Calculated properties

With GGA-PBEsol, we obtain for monoclinic SbTe5 (P2/m) a density of states within about 0.4 eV of the Fermi level of 0.475 states/eV per atom.